Simulation summary

Crystal; Space group; Theory; Hill shear modulus [GPa]; Hill Young's modulus EH [GPa]; Poisson's ratio from the Hill-averaged bulk and shear moduli
CuAlI4; C2/m; PET-OMAD-S+D3(BJ) (machine-learned potential); 19.60; 49.68; 0.267